Simulation summary

Within r2SCAN-D4/SMD//B3LYP-D4, the formation of TiF2(OH)2 and Ti(OH)4 from H2O and Ti(OH)3(OTiF2(OH)) in an aqueous medium (1 M undissociated species in pure water, implicit solvent only) (remark: checked against only a few measurements) is found to have a Gibbs free energy of reaction at 25 °C of 13.7 kJ/mol.
Within ωB97M-V/SMD//B3LYP-D4, the aqueous reaction HF + Ge(OH)(SiH3)3 → H2O + GeF(SiH3)3 (undissociated molecules at 1 mol/L in pure water, no explicit solvent) (remark: checked against only a few measurements; the continuum hydrates HF too weakly) is found to have a Gibbs free energy of reaction at 25 °C of -32.2 kJ/mol and an electronic energy of reaction of -39.6 kJ/mol.
the aqueous reaction Si(CH3)2(OSiH3)(C(CH3)3) + H3PO4 → Si(CH3)2(C(CH3)3)(OP(O)(OH)2) + SiH3(OH) (1 M undissociated species in pure water, implicit solvent only) was studied in PBE0-D3(BJ)/SMD//B3LYP-D4 (remark: checked against only a few measurements), where its Gibbs free energy of reaction at 25 °C equals -2.3 kJ/mol.
Within DLPNO-CCSD(T)/CBS//B3LYP-D4 plus ωB97M-V/SMD solvation, the reaction HF + HfF3(NH2) → NH3 + HfF4 in aqueous solution (1 M undissociated species in pure water, implicit solvent only) (remark: checked against only a few measurements; the continuum hydrates HF too weakly) is found to have a Gibbs free energy of reaction at 25 °C of -114.9 kJ/mol.